DFT results

* defect chalcopyrite Ga2MnSe4, biaxially strained by -3.6% in the (001) plane: PET-OMat-S (machine-learned potential) lowest optical phonon at the zone centre (negative if imaginary) 66.96 cm⁻¹
* GaAuSSe in I2_12_12_1, keeping the AgGaSSe lattice: HISS calculated band gap 1.17 eV